First-principles data

Calculations on trigonal NbSiC2 in No. 156 with r2SCAN yield a formation enthalpy of -0.03 eV/atom. With PET-OMat-S (machine-learned potential), we obtain for rhombohedral AgCu4PdSn2 in No. 160 a formation enthalpy of -0.03 eV/atom. With PET-OMat-S (machine-learned potential), we obtain for orthorhombic Hf2RuNi in No. 71 a formation enthalpy of -0.57 eV/atom. With r2SCAN, we obtain for Ca3NbCAs2 in P-6m2 a formation enthalpy of -0.49 eV/atom.